DFT results

Within transition-state theory on r2SCAN+rVV10, a lone Cr adatom on stepped Cu(111) at the B step (triangular microfacet) (remark: this method missed its lab check on barriers; the prefactor is assumed, and may be tenfold off) is found to have an exchange-mediated step-descent rate per path, 25 °C of 2.3e+07 s⁻¹, an exchange-mediated step-descent rate per path, 100 °C of 2.1e+08 s⁻¹, an exchange-mediated step-descent rate per path, 250 °C of 2.7e+09 s⁻¹ and an exchange-mediated step-descent rate per path, 400 °C of 1.1e+10 s⁻¹.
the Ti monomer at an A step (square microfacet) on Re(0001) was studied in transition-state theory on PBEsol with r2SCAN+rVV10's prefactor (remark: the same calculation in r2SCAN+rVV10 missed its lab check on barriers; the prefactor is assumed, and may be tenfold off), where its exchange-mediated step-descent rate per path, 25 °C equals 0.0040 s⁻¹, its exchange-mediated step-descent rate per path, 100 °C equals 3.7 s⁻¹, its exchange-mediated step-descent rate per path, 250 °C equals 8800 s⁻¹ and its exchange-mediated step-descent rate per path, 400 °C equals 650000 s⁻¹.
Within transition-state theory on PBEsol, a lone Fe adatom on stepped Rh(111) at the B step (triangular microfacet) (remark: the same calculation in r2SCAN+rVV10 missed its lab check on barriers; the prefactor is assumed, and may be tenfold off) is found to have an exchange-mediated step-descent rate per path, 25 °C of 480000 s⁻¹, an exchange-mediated step-descent rate per path, 100 °C of 1.1e+07 s⁻¹, an exchange-mediated step-descent rate per path, 250 °C of 3.9e+08 s⁻¹ and an exchange-mediated step-descent rate per path, 400 °C of 2.8e+09 s⁻¹.
the Sn monomer at an A step (square microfacet) on Ag(111) was studied in transition-state theory on r2SCAN+rVV10 (remark: this method missed its lab check on barriers; the prefactor is assumed, and may be tenfold off; only a scale, as the barrier is under 3 kT), where its exchange-mediated step-descent rate per path, 25 °C equals 4.8e+11 s⁻¹, its exchange-mediated step-descent rate per path, 100 °C equals 6e+11 s⁻¹, its exchange-mediated step-descent rate per path, 250 °C equals 7.7e+11 s⁻¹ and its exchange-mediated step-descent rate per path, 400 °C equals 8.9e+11 s⁻¹.
Within transition-state theory on RPBE with PBEsol's prefactor, a single Bi adatom at an A step (with a square microfacet) of Hf(0001) (remark: the same calculation in r2SCAN+rVV10 missed its lab check on barriers; the slab's magnetism may be an artefact; the prefactor is assumed, and may be tenfold off) is found to have an exchange-mediated step-descent rate per path, 25 °C of 260 s⁻¹, an exchange-mediated step-descent rate per path, 100 °C of 22000 s⁻¹, an exchange-mediated step-descent rate per path, 250 °C of 3.3e+06 s⁻¹ and an exchange-mediated step-descent rate per path, 400 °C of 5.5e+07 s⁻¹.
a single Zr adatom at a close-packed step of Nb(110) was studied in transition-state theory on PBEsol (remark: the same calculation in r2SCAN+rVV10 missed its lab check on barriers; the prefactor is assumed, and may be tenfold off), where its exchange-mediated step-descent rate per path, 25 °C equals 1900 s⁻¹, its exchange-mediated step-descent rate per path, 100 °C equals 120000 s⁻¹, its exchange-mediated step-descent rate per path, 250 °C equals 1.5e+07 s⁻¹ and its exchange-mediated step-descent rate per path, 400 °C equals 2.1e+08 s⁻¹.
Within transition-state theory on PBEsol with r2SCAN+rVV10's prefactor, a single Ir adatom at a B-type step on Ir(111) with 50% Ti in the edge row, at every other site (remark: the same calculation in r2SCAN+rVV10 missed its lab check on barriers; the adatom is metastable, as it's lower once it enters or rearranges the surface; the added element's arrangement is assumed; the prefactor is assumed, and may be tenfold off) is found to have an exchange-mediated step-descent rate per path, 25 °C of 3e+09 s⁻¹, an exchange-mediated step-descent rate per path, 100 °C of 1.2e+10 s⁻¹ and an exchange-mediated step-descent rate per path, 250 °C of 5.5e+10 s⁻¹.
the Ni monomer at an A step (square microfacet) on Pt(111) was studied in transition-state theory on r2SCAN+rVV10 with PBEsol's prefactor (remark: this method missed its lab check on barriers; the slab's magnetism may be an artefact; the prefactor is assumed, and may be tenfold off), where its exchange-mediated step-descent rate per path, 25 °C equals 33000 s⁻¹, its exchange-mediated step-descent rate per path, 100 °C equals 1.3e+06 s⁻¹, its exchange-mediated step-descent rate per path, 250 °C equals 8.7e+07 s⁻¹ and its exchange-mediated step-descent rate per path, 400 °C equals 8.9e+08 s⁻¹.
a single Co adatom at a B step (with a triangular microfacet) of Ru(0001) was studied in transition-state theory on PBEsol (remark: the same calculation in r2SCAN+rVV10 missed its lab check on barriers; the prefactor is assumed, and may be tenfold off), where its exchange-mediated step-descent rate per path, 25 °C equals 0.019 s⁻¹, its exchange-mediated step-descent rate per path, 100 °C equals 14 s⁻¹, its exchange-mediated step-descent rate per path, 250 °C equals 26000 s⁻¹ and its exchange-mediated step-descent rate per path, 400 °C equals 1.7e+06 s⁻¹.
Within transition-state theory on RPBE, a single Au adatom at a close-packed step of fcc Co(100) (remark: the same calculation in r2SCAN+rVV10 missed its lab check on barriers; the prefactor is assumed, and may be tenfold off) is found to have an exchange-mediated step-descent rate per path, 25 °C of 4.6e-05 s⁻¹, an exchange-mediated step-descent rate per path, 100 °C of 0.093 s⁻¹, an exchange-mediated step-descent rate per path, 250 °C of 560 s⁻¹ and an exchange-mediated step-descent rate per path, 400 °C of 69000 s⁻¹.